With optB88-vdW//rev-vdW-DF2, we obtain for the elementary step H2* → 2H* on Rh(211) in the presence of 2.2 acac* per nm² (1.78 nm² cell, acac: acetylacetonate) (remark: the same calculation in rev-vdW-DF2 missed its lab check on clean surfaces' barriers; it may split as it lands) an E_TS − E_IS, with the adsorbed reactant as initial state of 0.04 eV.
Calculations on the elementary step CH3CH2OH* → CH3CHOH* + H* over Mo(110) in the presence of 1.7 adsorbed PhEt molecules per nm² (1.75 nm² cell, PhEt: ethylbenzene) with optB88-vdW//rev-vdW-DF2 (remark: the same calculation in rev-vdW-DF2 missed its lab check on clean surfaces' barriers; the search may have missed a lower arrangement of the layer) yield an E_TS − E_IS, with the adsorbed reactant as initial state of 0.76 eV and an activation barrier for the back reaction starting from separately adsorbed products of 1.10 eV.